Computed values

With r2SCAN+rVV10, we obtain for Cs3Nd2SmS6 in C2/m an electron effective mass along a of 0.46 m0, a me*[010] of 0.46 m0 and an effective mass of electrons along the ab-plane normal of 0.60 m0.